## In3GaAs2Sb2 in R3m
PET-OMat-S (machine-learned potential) results
Hill shear modulus: 22.03 GPa
E_Hill: 56.38 GPa
single-crystal elastic constant C11: 75.88 GPa
single-crystal elastic constant C12: 28.73 GPa
single-crystal elastic constant C13: 22.91 GPa
single-crystal elastic constant C33: 83.26 GPa

## W6PtCo in Pm-3
EAM (force field) results
bulk modulus: 271 GPa